DFT results

## Sn9Cd11Li18SbHS39 (space group P1, No. 1)
HSE results
theoretical band gap with spin-orbit coupling: 2.76 eV

## MgBaSbCl (space group R-3m, No. 166)
HSE06 with spin-orbit coupling where it matters, averaged at 300 K, over all directions results
mean hole mass in HSE06: 0.58 mₑ

## Mo3MgB8 (space group C2/m, No. 12)
r²SCAN results
remark: the magnetic order is undecided
net magnetic moment: 0.00 μB/atom

## Ga5Ba3KSe10Cl2 (space group P1, No. 1)
an estimate of Ce³⁺'s light (r2SCAN+U ΔSCF and a learned potential's force constants, scaled to measurement) results
estimated energy of Ce³⁺'s 5d-4f emission: 2.85 eV

## BaCu2Se2 (space group Pnma)
HSE06+D3 results
formation energy: -1.15 eV/atom

## Sc7As3Se (space group P4/nmm)
r²SCAN results
density: 4.65 g/cm³
energy above competing phases: 30 meV/atom
cohesive energy: 4.79 eV/atom
states at Fermi level: 0.52 per eV per atom

## BaRh5P3 (space group P4/nmm)
r²SCAN results
formation energy: -0.91 eV/atom

## ZrTeO4 (space group P21/c, No. 14)
HSE results
theoretical band gap: 4.03 eV

## Nd3WO9B (space group P63, No. 173)
HSE results
remark: 4f levels left out
theoretical least direct gap: 4.92 eV

## Pt2Ta4C3(01-13) surface (space group P-3m1, No. 164), slab: large
r²SCAN results
adsorption energy of F by r2SCAN: -2.19 eV

## ZrSF2(101) surface (space group Pmma, No. 51)
r²SCAN results
ionization energy: 6.51 eV

## BiHfTaO6 (space group P312), neutral O vacancy, O-rich
r²SCAN results
formation energy: 5.46 eV

## BeZn3Te4 (space group R3m, No. 160)
HSE results
theoretical band gap: 2.68 eV

## Ga2S3 (space group R-3m)
DD-r2SCANH with spin-orbit coupling results
theoretical band gap: 1.14 eV
experimental value: Ga2S3 (Cc): band gap 2.8 eV

## Ti3N2S3 (space group Cmcm)
HSE results
theoretical band gap: 1.99 eV

## alpha-Gd2Si2O7
HSE results
theoretical least direct gap: 6.50 eV

## MgNi2As2 (space group I4/mmm)
HSE results
theoretical band gap: 0.00 eV

## LiAsTeO6(100) surface (space group P42nm, No. 102)
r2SCAN+rVV10 results
semilocal ionisation energy: 8.67 eV
semilocal electron affinity: 7.10 eV

## YCaPS (space group Pmmn, No. 59)
r²SCAN results
density: 3.44 g/cm³
energy above competing phases: 54 meV/atom
cohesive energy: 5.25 eV/atom

## Ta3Tl3O10 (space group I41/amd, No. 141)
r²SCAN results
volume: 14.0 Å³/atom

## Pd15CaNa4 (space group P4/mmm, No. 123)
r²SCAN results
volume: 15.9 Å³/atom

## NiZr (space group Pnma, No. 62)
r²SCAN results
shear modulus: 33 GPa
Young's modulus: 92 GPa

## Al4MoNbLa (space group I-4m2, No. 119)
r²SCAN results
bulk modulus: 120 GPa

## CaF2-type NiSi2
r²SCAN results
spin polarisation of the current, negative for the minority spin: 0.00 %
lowest plasma frequency of any direction: 5.46 eV
highest plasma frequency of any direction: 5.46 eV
resistivity times mean free path: 13.6 10⁻¹⁶ Ω m²
resistivity times mean free path, along the best axis: 13.6 10⁻¹⁶ Ω m²
resistivity times mean free path, along the worst axis: 13.6 10⁻¹⁶ Ω m²